First-principles data

1. amorphous HfO₂ with 6.7 OH per 100 Å² of surface, reaction O-H* + HfCp(NMe2)3 → O-Hf(C5H5)(NMe2)2* + HNMe2 (HfCp(NMe2)3 = (cyclopentadienyl)tris(dimethylamido)hafnium) at a full inhibitor layer of butyl(dimethylamino)dimethylsilane (bound by SiMe2(nBu)(NMe2) + H* → SiC6H15* + C2H7N; 2.5 per nm²), 1.19 nm² periodic slab, gas held at 10 Pa: transition-state theory on rev-vdW-DF2//r2SCAN+rVV10 (remark: not checked against measurements; from a constrained structure, not a true saddle; one patch of a glass that a learned potential made; with estimated vibrations) log10 of the rate constant of the reaction from the adsorbed state in s⁻¹ (250 °C) -54.3
2. methylated amorphous SiO2 (a model of SiOCH), with 2.8 Si-CH3 and 1.4 OH per nm², reaction [CHO2]* + Ru(EtCp)2 → EtCp* + [CHO2]Ru(EtCp) (Ru(EtCp)2 = bis(ethylcyclopentadienyl)ruthenium) at a full inhibitor layer of HCOOH (bound by HCOOH + OH* → CHO2* + H2O; 1.4 per nm²), less one molecule per cell,, 1.45 nm² cell, gas at 10 Pa: transition-state theory on optB88-vdW//r2SCAN+rVV10 (remark: not checked against measurements; from a constrained structure, not a true saddle; one patch of a glass that a learned potential made; the slab may have a lower form; with estimated vibrations) log10 of the rate constant of the reaction from the adsorbed state in s⁻¹ (250 °C) -17.9
3. amorphous Al₂O₃ with 7.2 OH per 100 Å² of surface, reaction O-[C4H12NSi]* + AlMe3 → O-AlMe2* + [C4H12NSi]Me (AlMe3 = trimethylaluminium) at a full inhibitor layer of bis(dimethylamino)dimethylsilane (bound by SiMe2(NMe2)2 + H* → SiC4H12N* + C2H7N; 1.8 per nm²), 1.11 nm² periodic slab, gas held at 10 Pa: transition-state theory on ωB97M-V//r2SCAN+rVV10 (remark: not checked against measurements; from a constrained structure, not a true saddle; one patch of a glass that a learned potential made; the slab has a lower form; with estimated vibrations) log10 of the rate constant of the reaction from the adsorbed state in s⁻¹ (250 °C) -5.1
4. amorphous WO3 with 4.1 OH per nm² (a model of tungsten's native oxide), reaction O-[C3H9Si]* + Hf(NMe2)4 → O-Hf(NMe2)3* + [C3H9Si]NMe2 (Hf(NMe2)4 = tetrakis(dimethylamido)hafnium) at a full inhibitor layer of (dimethylamino)trimethylsilane (bound by SiMe3(NMe2) + H* → SiC3H9* + C2H7N; 2.7 per nm²), less one molecule per cell,, 1.46 nm² cell, gas at 10 Pa: transition-state theory on rev-vdW-DF2//r2SCAN+rVV10 (remark: not checked against measurements; from a constrained structure, not a true saddle; one patch of a glass that a learned potential made; the constraint may raise the top; with estimated vibrations) log10 of the rate constant of the reaction from the adsorbed state in s⁻¹ (250 °C) -16.0
5. bare W(110), reaction WCl5 → WCl4* + Cl* at a full inhibitor layer of acetic acid (bound by AcOH → C2H3O2* + ½ H2; 7.4 per nm²), less one molecule per cell,, 1.48 nm² cell, gas at 10 Pa: transition-state theory on optB88-vdW//r2SCAN+rVV10 (remark: not checked against measurements; each molecule is taken to wait as the bound ion; the adsorbed precursor is ionized, so this holds only at about one per cell; the inhibitors move aside, over an unknown barrier; with estimated vibrations) log10 of the rate constant of the reaction from the adsorbed state in s⁻¹ (400 °C) -3.2
6. OH- and NH-terminated β-Si₃N₄(0001) (6.0 OH/nm², 6.0 NH/nm²), reaction O-H* + Hf(MeCp)2Me(OMe) → O-Hf(MeCp)2Me* + MeOH (Hf(MeCp)2Me(OMe) = methoxo(methyl)bis(methylcyclopentadienyl)hafnium), 1.50 nm² periodic slab, gas held at 10 Pa: transition-state theory on rev-vdW-DF2//r2SCAN+rVV10 (remark: this method missed its lab check on sticking probabilities; the slab has a lower form) log10 of the rate constant of the reaction from the adsorbed state in s⁻¹ (250 °C) 3.2
7. Si₀.₅Ge₀.₅(100)-(2×1) with the dangling bond of each dimer atom saturated by one H, reaction PCl3 → PCl2* + Cl* (opening one of the surface's Si-Ge bonds), 1.22 nm² periodic slab, gas held at 10 Pa: transition-state theory on HSE06-D3(BJ)//r2SCAN+rVV10 (remark: r2SCAN+rVV10 missed its lab check on sticking probabilities; a lower path may exist; one random arrangement of the alloy; with estimated vibrations) log10 of the rate constant of the reaction from the adsorbed state in s⁻¹ (250 °C) -1.4
8. TiN(111) + 1 ML O (next-layer N sites) + 1/3 ML H (on O), reaction O-H* + HfCp2Cl2 → O-Hf(C5H5)Cl2* + CpH (HfCp2Cl2 = dichlorobis(cyclopentadienyl)hafnium), 0.93 nm² periodic slab, gas held at 10 Pa: transition-state theory on optB88-vdW//r2SCAN+rVV10 (remark: r2SCAN+rVV10 missed its lab check on sticking probabilities; a structure isn't fully relaxed; the path was followed in a higher electronic state; with estimated vibrations) log10 of the rate constant of the reaction from the adsorbed state in s⁻¹ (250 °C) -3.1
9. H-terminated Ru(0001) with one H atom in every fcc hollow, reaction HfCp(NMe2)3 → Hf(NMe2)3* + C5H5* (HfCp(NMe2)3 = (cyclopentadienyl)tris(dimethylamido)hafnium), 1.01 nm² periodic slab, gas held at 10 Pa: transition-state theory on optB88-vdW//r2SCAN+rVV10 (remark: r2SCAN+rVV10 missed its lab check on sticking probabilities; a lower, reacted state exists; another reaction may be faster; crowded by its periodic images; with estimated vibrations) log10 of the rate constant of the reaction from the adsorbed state in s⁻¹ (250 °C) -4.1
10. H-passivated Si(110) with a single H bonded to every outermost Si atom, reaction BuSH → SBu* + H* (by S-H scission, opening one of the surface's Si-Si bonds; BuSH = butanethiol), 1.25 nm² periodic slab, gas held at 10 Pa: transition-state theory on ωB97M-V//r2SCAN+rVV10 (remark: r2SCAN+rVV10 missed its lab check on sticking probabilities) log10 of the rate constant of the reaction from the adsorbed state in s⁻¹ (250 °C) -5.4
11. Mo (110), bare, reaction [C4H9S]* + SiH3(NiPr2) → NiPr2* + [C4H9S]SiH3 (SiH3(NiPr2) = (diisopropylamino)silane) at a full inhibitor layer of butanethiol (bound by BuSH → C4H9S* + ½ H2; 5.9 per nm²), less one molecule per cell,, 1.54 nm² periodic slab, gas held at 10 Pa: transition-state theory on rev-vdW-DF2//r2SCAN+rVV10 (remark: not checked against measurements; from a constrained structure, not a true saddle; with estimated vibrations) log10 of the rate constant of the reaction from the adsorbed state in s⁻¹ (250 °C) -27.2
12. amorphous TiO₂ with 4.1 OH per 100 Å² of surface, reaction O-[C5H13O2Si]* + Hf(NMe2)4 → O-Hf(NMe2)3* + [C5H13O2Si]NMe2 (Hf(NMe2)4 = tetrakis(dimethylamido)hafnium) at a full inhibitor layer of trimethoxy(propyl)silane (bound by Si(nPr)(OMe)3 + H* → SiC5H13O2* + CH4O; 2.0 per nm²), 1.46 nm² periodic slab, gas held at 10 Pa: transition-state theory on HSE06-D3(BJ)//r2SCAN+rVV10 (remark: not checked against measurements; from a constrained structure, not a true saddle; one patch of a glass that a learned potential made; with estimated vibrations) log10 of the rate constant of the reaction from the adsorbed state in s⁻¹ (250 °C) -0.9